{"compound": "Zr3Zn2O", "space_group": "P4132", "method": "MACE-MPA-0 (machine-learned potential)", "remark": "without LO-TO splitting", "highest Γ-point phonon frequency [cm^-1]": 403}
{"compound": "PbSnTe2", "space_group": "R-3m", "method": "PBEsol", "formation enthalpy [eV/atom]": -0.33}
{"compound": "Al4CdSSb4 (11-20) surface", "space_group": "R3m", "system": "4.3 Å thick film", "method": "mBEEF", "remark": "doubtful: it includes the strain energy of another functional's geometry", "surface energy per unit area [J/m²]": 0.48}
{"compound": "GeLa2Ru2Si", "space_group": "P4mm", "system": "neutral Ru self-interstitial, 24 atoms per supercell", "method": "r2SCAN", "maximum atomic displacement in the host lattice [Å]": 0.342}
{"compound": "tin mercury sulfide (SnHgS2)", "space_group": "P-1", "method": "r2SCAN", "atomic volume [Å³/atom]": 24.2}
{"compound": "Mn-Cu-Ga compound MnCuGa", "space_group": "P-6m2", "system": "(11-20) surface plane, 8.1 Å thick film", "method": "PBEsol", "DOS near E_F (about ±0.2 eV) [states/eV per atom]": 0.709, "spin polarisation in the vicinity of the Fermi level [%]": -45.77, "maximum spin magnetic moment on a single atom [μB]": 3.350}
{"compound": "AsGaIn3N3", "space_group": "Pm", "method": "rev-vdW-DF2", "optical reflectance for 589 nm light [%]": 27.45, "real part of the complex refractive index at 589 nm": 3.091, "extinction coefficient at 589 nm": 0.552, "real part of the complex refractive index at 193 nm": 1.878, "extinction coefficient at 193 nm": 1.802}
{"compound": "niobium molybdenum nitride (NbMoN2)", "space_group": "Pmma", "system": "neutral N vacancy (next to 4 Mo and 2 Nb), 32 atoms per supercell", "method": "r2SCAN", "DOS near E_F (about ±0.4 eV) [states/eV per atom]": 0.408}
{"compound": "HfIrIn", "space_group": "P-62m", "system": "(10-10) surface, 15.5 Å film", "method": "HSEsol", "WF [eV]": 4.31}
{"compound": "magnesium gold germanide (MgAu6Ge)", "space_group": "P4/mmm", "system": "As replacing Ge, site fraction 1/4", "method": "r2SCAN+SOC", "ΔE_sub [eV]": 0.02}
{"compound": "Hg2STe2Zn", "space_group": "P3m1", "method": "PBEsol", "a [Å]": 4.355, "cell length c [Å]": 10.65}
{"compound": "rubidium silver bismuth chloride", "space_group": "I4/m", "method": "LDA", "average electron effective mass [m0]": 0.47}
{"compound": "Ru-Ir compound RuIr3", "space_group": "P63/mmc", "system": "(10-10) surface plane, 9.4 Å thick film", "method": "PBEsol", "WF [eV]": 5.58}
{"compound": "Ta-Nb-Mo-Cr compound TaNbMoCr", "space_group": "F-43m", "system": "(110) surface plane, 6.6 Å thick film", "method": "r2SCAN", "DOS near E_F (about ±0.2 eV) [states/eV per atom]": 1.025, "spin polarisation in the vicinity of the Fermi level [%]": -3.92, "maximum spin magnetic moment on a single atom [μB]": 3.337}
{"compound": "barium copper gallium selenide (BaCu2GaSe4)", "space_group": "I-42m", "system": "neutral Ga on the Se site, 32 atoms per supercell", "method": "HISS", "DOS near E_F (about ±0.4 eV) [states/eV per atom]": 0.200}
{"compound": "CSi12Sn3", "space_group": "Fmm2", "method": "PBEsol", "atomic volume [Å³/atom]": 20.6}
{"compound": "AlC2KO6", "space_group": "R-3", "system": "N replacing O, doped with 4.17% nitrogen", "method": "r2SCAN+D4", "remark": "doubtful", "calculated largest energy gap near the Fermi level [eV]": 2.587}
{"compound": "HfZn2Ga2", "space_group": "Cmcm", "system": "(001) surface, 7.7 Å film", "method": "optPBE-vdW", "remark": "doubtful: it includes the strain energy of another functional's geometry", "surface energy per unit area [J/m²]": 1.48}
{"compound": "Zr4V4RuNi3", "space_group": "Amm2", "system": "neutral Ru-on-Zr antisite (next to 6 Ni, 1 Ru, 5 V and 4 Zr), 36-atom cell", "method": "PBEsol", "DOS near E_F (about ±0.4 eV) [states/eV per atom]": 1.092}
{"compound": "Mg2SeI2", "space_group": "P-3m1", "method": "rVV10", "bulk modulus K [GPa]": 27}
{"compound": "Mg6SSe5 (010) surface", "space_group": "C2/m", "system": "11.5 Å thick film", "method": "GAM", "electron affinity χ [eV]": 3.82}
{"compound": "Ga3AlBAs5", "space_group": "Cm", "method": "r2SCAN+D3(BJ)", "average electron effective mass [m0]": 0.31}
{"compound": "Y2NiZn", "system": "(110) film, about 10 Å thick, with Cu for the outermost Y", "method": "vdW-DF-cx", "WF [eV]": 3.58}
{"compound": "L12 CrPt3", "space_group": "Pm-3m", "system": "Ga substituting for Pt, 1 in 24", "method": "PBEsol+DMFT", "maximum long-time d-shell magnetic moment in the paramagnetic phase [μB]": 3.597, "instantaneous d-shell moment (maximum over sites) [μB]": 3.824}
{"compound": "L12 Ir3Ti (311) surface", "space_group": "Pm-3m", "system": "6.9 Å thick film", "method": "vdW-DF3-opt1", "DOS near E_F (about ±0.2 eV) [states/eV per atom]": 0.986}
{"compound": "Ru-Pt-Ag-Al compound Ru2Pt5AgAl7", "space_group": "Cm", "system": "neutral Pt vacancy (site 5 of 5), 45 atoms per supercell", "method": "PBEsol", "DOS near E_F (about ±0.4 eV) [states/eV per atom]": 0.553}
{"compound": "ordered SrMg0.8Zn0.2", "space_group": "P4/mmm", "method": "PBEsol", "bulk modulus K [GPa]": 22}
{"compound": "magnesium beryllium zinc sulfide (MgBe2Zn2S5)", "space_group": "R3m", "system": "(11-20) surface plane, 3.7 Å thick film", "method": "HSE06", "surface energy per unit area [J/m²]": 0.29}
{"compound": "manganese vanadium zirconium oxide (MnV2ZrO6)", "space_group": "R3", "system": "neutral H at an interstitial site, 40 atoms per supercell", "method": "PBEsol", "net spin magnetic moment per cell [μB]": 3, "maximum spin magnetic moment on a single atom [μB]": 3.980}
{"compound": "Mg-La-Al compound MgLa2Al", "space_group": "P4/mmm", "system": "(110) surface plane, 8.0 Å thick film", "method": "r2SCAN+D3(BJ)-ATM", "surface energy per unit area [J/m²]": 0.97}
{"compound": "La-Rh-Sn compound LaRhSn2", "space_group": "Cmcm", "system": "(001) surface plane, 6.9 Å thick film", "method": "HSE12", "DOS near E_F (about ±0.2 eV) [states/eV per atom]": 0.449}
{"compound": "ordered InCl0.25I0.75", "space_group": "Cmmm", "system": "Pd replacing In (next to 1 Cl and 5 I), site fraction 1/16", "method": "DD-r2SCANH", "remark": "doubtful: the cells may differ in a second way, such as a distortion that only some of them made, so their differences needn't come from the stated change", "calculated largest energy gap near the Fermi level [eV]": 1.562, "calculated energy of the lowest unoccupied state relative to the highest occupied state [eV]": 1.562}